{"formula": "AlN(10-10), with one NH2 on each top Al and one H on each top N", "case": "band of the free N-H stretch of hydrogen-bonded NH2 bonded to Al (one mode per cell) at the reacting site after the step N-H* + HfCl4 → N-HfCl3* + HCl, 0.9 nm² cell", "xc": "rev-vdW-DF2", "remark": "the product may have lower forms", "wave number (harmonic) [1/cm]": 3463}
{"formula": "gaseous Fe(CO)⁺", "case": "quartet, cation of: carbonyliron", "xc": "ωB97X-D3(BJ)", "harmonic vibrational frequency of mode 1 of 4 (ascending order) [1/cm]": 303, "harmonic vibrational frequency of mode 2 of 4 (ascending order) [1/cm]": 304, "harmonic vibrational frequency of mode 3 of 4 (ascending order) [1/cm]": 355, "harmonic vibrational frequency of mode 4 of 4 (ascending order) [1/cm]": 2285}
{"formula": "(110)-oriented silicon with hydrogen surface termination outside the reaction site", "case": "gain peak (mostly the antisymmetric stretch of H bonded to two Si) in the infrared difference spectrum (after less before, reacting groups only, field normal to the surface, 20 cm-1 line width) of the step SiH2CH3* → SiH* + CH4(g) (at two bonded surface atoms (Si-SiH2CH3 and Si-H)), lateral cell size 1.3 nm²", "xc": "r2SCAN+rVV10", "remark": "the product may have lower forms", "wave number (harmonic) [1/cm]": 1567}
{"formula": "α-aluminum oxide", "sg": "R-3c, no. 167", "case": "nitrogen interstitial (N_{i}), charge -1, C1 symmetry, local vibrational mode: the 2nd highest of 2", "xc": "DFT-r2SCAN", "remark": "its lab check passed, but had no case like this; may lie within the host's longitudinal optical band", "wave number within the harmonic approximation [1/cm]": 901}
{"formula": "monoclinic HfO2", "sg": "P21/c", "case": "interstitial F next to interstitial H, charge 0, C1 symmetry, local vibrational mode: the highest of 2, mainly a stretch of O-H", "xc": "DFT-r2SCAN", "wave number within the harmonic approximation [1/cm]": 3598, "ω_harm (defect H → D) [1/cm]": 2616, "¹⁸O-labelled mode wavenumber in the harmonic approximation (label replacing one ¹⁶O at 0.97 Å from the H of the defect) [1/cm]": 3587}
{"formula": "α-cristobalite SiO2(101) with 4.9 single silanols per nm²", "case": "band of the O-H stretch of weakly hydrogen-bonded OH bonded to Si (one mode per cell) at the reacting site before the step O-H* + Ru(EtCp)(dmpd) → O-Ru(EtCp)* + Hdmpd (dmpd = 2,4-dimethylpentadienyl), 1.6 nm² cell", "xc": "r2SCAN+rVV10", "remark": "such values missed their lab check in r2SCAN+rVV10", "wave number (harmonic) [1/cm]": 3697, "harmonic frequency ω of the deuterated analog (D for H) [1/cm]": 2693}
{"formula": "gaseous MoCl2⁺", "case": "quartet, cation of: molybdenum dichloride", "xc": "ωB97X-D3(BJ)", "harmonic vibrational frequency of mode 1 of 3 (ascending order) [1/cm]": 88, "harmonic vibrational frequency of mode 2 of 3 (ascending order) [1/cm]": 467, "harmonic vibrational frequency of mode 3 of 3 (ascending order) [1/cm]": 515}
{"formula": "4H-SiC", "sg": "P63mc", "case": "interstitial C next to interstitial H, 4H polytype, charge +1, Cs symmetry, local vibrational mode: the highest of 6, mainly a stretch of C-H", "xc": "RPBE at r2SCAN's lattice", "wave number within the harmonic approximation [1/cm]": 2853}
{"formula": "β-Si3N4(0001) with 6.0 NH2/nm² and 6.0 NH/nm²", "case": "loss peak (mostly the scissor of NH2 bonded to Si) in the infrared difference spectrum (after less before, reacting groups only, field normal to the surface, 20 cm-1 line width) of the step N-H* + MoCl5 → N-MoCl4* + HCl, lateral cell size 1.5 nm²", "xc": "r2SCAN+rVV10", "remark": "such values missed their lab check in r2SCAN+rVV10; the product may have lower forms", "wave number (harmonic) [1/cm]": 1537}
{"formula": "IGZO (InGaZnO4)", "sg": "P2/m, no. 10", "case": "aluminum–oxygen complex (Al_{Zn}–O_{i}), Ga and Zn ordered in rows, charge -1, C1 symmetry, local vibrational mode: the highest of 5 found about its light atoms", "xc": "RPBE at r2SCAN's lattice", "remark": "its lab check passed, but had no case like this; further local modes may be missing", "harmonic vibrational frequency (84-site supercell, single k-point) [1/cm]": 919}
{"formula": "gaseous RhH(CO)", "case": "name: carbonylhydridorhodium", "xc": "ωB97X-D3(BJ)", "harmonic vibrational frequency of mode 1 of 6 (ascending order) [1/cm]": 350, "harmonic vibrational frequency of mode 2 of 6 (ascending order) [1/cm]": 401, "harmonic vibrational frequency of mode 3 of 6 (ascending order) [1/cm]": 543, "harmonic vibrational frequency of mode 4 of 6 (ascending order) [1/cm]": 805, "harmonic vibrational frequency of mode 5 of 6 (ascending order) [1/cm]": 2116, "harmonic vibrational frequency of mode 6 of 6 (ascending order) [1/cm]": 2242}
{"formula": "2H-tungsten diselenide", "sg": "P6_3/mmc, no. 194", "case": "nitrogen–niobium complex (N_{Se}–Nb_{W}), 2H polytype, at the measured lattice, charge 0, Cs symmetry, local vibrational mode: the 3rd highest of 3", "xc": "DFT-HSE06", "wave number within the harmonic approximation [1/cm]": 553}
{"formula": "gaseous PH3⁺", "case": "doublet, cation of: phosphine", "xc": "ωB97X-D3(BJ)", "harmonic vibrational frequency of mode 1 of 6 (ascending order) [1/cm]": 761, "harmonic vibrational frequency of mode 2 of 6 (ascending order) [1/cm]": 1056, "harmonic vibrational frequency of mode 3 of 6 (ascending order) [1/cm]": 1057, "harmonic vibrational frequency of mode 4 of 6 (ascending order) [1/cm]": 2503, "harmonic vibrational frequency of mode 5 of 6 (ascending order) [1/cm]": 2570, "harmonic vibrational frequency of mode 6 of 6 (ascending order) [1/cm]": 2570}
{"formula": "gaseous NiO2⁻", "case": "quartet, anion of: nickel dioxide", "xc": "ωB97X-D3(BJ)", "remark": "a ground state's spin is unsure", "harmonic vibrational frequency of mode 1 of 4 (ascending order) [1/cm]": 172, "harmonic vibrational frequency of mode 2 of 4 (ascending order) [1/cm]": 172, "harmonic vibrational frequency of mode 3 of 4 (ascending order) [1/cm]": 805, "harmonic vibrational frequency of mode 4 of 4 (ascending order) [1/cm]": 882}
{"formula": "(110)-oriented germanium with hydrogen surface termination outside the reaction site", "case": "band of the bend of GeH bonded to three Ge (4 modes per cell) at the reacting site after the step GeH4(g) → GeH3* + H* (at two bonded surface atoms (bare Ge and bare Ge)), lateral cell size 1.4 nm²", "xc": "r2SCAN+rVV10", "remark": "the product may have lower forms", "harmonic freq. (intensity-weighted avg.) [1/cm]": 573, "harmonic frequency ω of the deuterated analog (D for H) [1/cm]": 410}
{"formula": "hafnium orthosilicate (HfSiO4)", "sg": "I4_1/amd, no. 141", "case": "fluorine–vacancy complex (F_{O}–V_{Hf}), charge -3, Cs symmetry, local vibrational mode: the only one, mainly a stretch of Si-F, in a phonon gap", "xc": "DFT-r2SCAN", "remark": "its lab check passed, but had no case like this", "wave number within the harmonic approximation [1/cm]": 827, "harmonic vibrational frequency with silicon-30 substituted for silicon-28 at a site 1.62 Å from the defect's fluorine atom [1/cm]": 817}
{"formula": "gaseous HfS2", "case": "name: hafnium disulfide", "xc": "ωB97X-D3(BJ)", "harmonic vibrational frequency of mode 1 of 3 (ascending order) [1/cm]": 142, "harmonic vibrational frequency of mode 2 of 3 (ascending order) [1/cm]": 519, "harmonic vibrational frequency of mode 3 of 3 (ascending order) [1/cm]": 535}
{"formula": "ZrO2(-111) (monoclinic, hydroxylated, 4.5 bridging OH/nm²)", "case": "loss peak (mostly the O-H stretch of OH bonded to two Zr; the higher in wavenumber of 2 such) in the infrared difference spectrum (after less before, reacting groups only, field normal to the surface, 20 cm-1 line width) of the step O-H* + MoO2Cl2 → O-MoO2Cl* + HCl, lateral cell size 1.3 nm²", "xc": "r2SCAN+rVV10", "remark": "such values missed their lab check in r2SCAN+rVV10; the product may have lower forms", "wave number (harmonic) [1/cm]": 3775}
{"formula": "gaseous SeBr3⁺", "case": "singlet, cation of: selenium tribromide", "xc": "ωB97X-D3(BJ)", "harmonic vibrational frequency of mode 1 of 6 (ascending order) [1/cm]": 104, "harmonic vibrational frequency of mode 2 of 6 (ascending order) [1/cm]": 104, "harmonic vibrational frequency of mode 3 of 6 (ascending order) [1/cm]": 140, "harmonic vibrational frequency of mode 4 of 6 (ascending order) [1/cm]": 322, "harmonic vibrational frequency of mode 5 of 6 (ascending order) [1/cm]": 339, "harmonic vibrational frequency of mode 6 of 6 (ascending order) [1/cm]": 339}
{"formula": "gaseous ZnHF⁺", "case": "doublet, cation of: fluorohydridozinc", "xc": "ωB97X-D3(BJ)", "harmonic vibrational frequency of mode 1 of 4 (ascending order) [1/cm]": 100, "harmonic vibrational frequency of mode 2 of 4 (ascending order) [1/cm]": 118, "harmonic vibrational frequency of mode 3 of 4 (ascending order) [1/cm]": 718, "harmonic vibrational frequency of mode 4 of 4 (ascending order) [1/cm]": 823}
{"formula": "wurtzite GaN", "sg": "P63mc", "case": "Fe on Ga's site next to S on N's site, charge +1, C3v symmetry, local vibrational mode: the highest of 2, mainly a stretch of Fe-S, in a phonon gap", "xc": "PBEsol at r2SCAN's lattice", "remark": "its lab check passed, but had no case like this", "wave number within the harmonic approximation [1/cm]": 383}
{"formula": "amorphous Si2N2O with 1.7 NH2/nm², 3.4 OH/nm² and 3.4 NH/nm²", "case": "band of the symmetric N-H stretch of NH2 bonded to Si (2 modes per cell), lateral cell size 1.2 nm²", "xc": "r2SCAN+rVV10", "remark": "such values missed their lab check in r2SCAN+rVV10; one small patch, and a learned potential made the glass", "harmonic freq. (intensity-weighted avg.) [1/cm]": 3511, "anharmonic frequency (Morse estimate) [1/cm]": 3354, "harmonic frequency ω of the deuterated analog (D for H) [1/cm]": 2540}
{"formula": "wurtzite zinc(II) oxide", "case": "nitrogen interstitial (N_{i}), charge +1, Cs symmetry, local vibrational mode: the highest of 2, mainly a stretch of O-N", "xc": "PBEsol at r2SCAN's lattice", "remark": "its lab check passed, but had no case like this", "wave number within the harmonic approximation [1/cm]": 1391}